Q: What does DFT (r2SCAN) give for CaCu4Si2 (space group I4/mcm)?
A: The 400–700 nm absorption cross section per volume of a sphere in water in the small-particle limit is 15 μm²/μm³ and the 700–1350 nm absorption cross section per volume of a sphere in water in the small-particle limit is 9.3 μm²/μm³.

Task: estimate the DFT (r2SCAN) result for Ag2S2O7 (space group C2/m).
Answer: E(VB) − E(VB−1) 0.28 eV

Q: What does r²SCAN+rVV10 give for SrCuSb2 (space group P4/nmm)?
A: The 450 nm reflectance is 23 %, the 550 nm reflectance is 45 %, the 633 nm reflectance is 59 % and the 650 nm reflectance is 61 %.

Q: What does r²SCAN+rVV10 give for Ba2MgAu4Sb3 (space group P-4m2)?
A: The resistivity–mean free path product along the worst axis is 49.6 ×10⁻¹⁶ Ω m².

Q: What does r²SCAN+U give for RbV2WO8 (space group C2/m)?
A: The 2p orbital population per O atom (occupied states) is 4.8 and the occupied O 2p band center relative to the Fermi level is -4.73 eV.

Task: estimate the r²SCAN shifted to the HSE06 gap result for α-Pb3V2O8.
Answer: refractive index at 589 nm for light polarized along b 2.27, refractive index at 4° from [001] at a wavelength of 589 nm 2.28 and 589 nm index of refraction with vibration direction approximately normal to (100) 2.42

Q: What does DFT (r2SCAN) give for PbCd(SeO3)2 (space group R-3)?
A: The E_f is -1.06 eV per atom.

Q: What does DFT (r2SCAN) give for Sr2ScRuO6 (space group C2/m)?
A: The magnetic moment per atom is 0.00 Bohr magnetons per atom.

Task: estimate the DFT (r2SCAN) result for KZnIn6 (space group P4/mmm).
Answer: Zn 3d PDOS at EF (states/eV/Zn atom) 0.004, In 5s PDOS at EF (states/eV/In atom) 0.043 and In 5p PDOS at EF (states/eV/In atom) 0.24

Task: estimate the r²SCAN+rVV10 result for Na3InS3 (space group C2/c).
Answer: calculated energy band gap 2.79 eV

Q: What does DFT (r2SCAN) give for Hf3Ni12Sn (space group P4/mmm)?
A: The unscreened intraband plasma energy is 2.11 eV, the lowest of the three principal unscreened plasma energies is 1.48 eV, the lowest plasmon energy ħω_pl is 15.73 eV, the solar absorptance at zero transmittance is 40 %, the T_lum (film thickness 10 nm) is 14 % and the bandwidth of hyperbolic dispersion is 0.00 eV.

Task: estimate the r²SCAN+rVV10 result for Ba8GeN2 (space group C2/m).
Answer: EFG Vzz (Ge) -10.1 ×10²¹ V/m², EFG asymmetry (Ge) 0.25, unsigned quadrupole coupling constant (QCC) of Ge 47.9 MHz, highest nuclear quadrupole resonance frequency of germanium 7.94 MHz, EFG Vzz (N) -0.55 ×10²¹ V/m² and EFG asymmetry (N) 0.56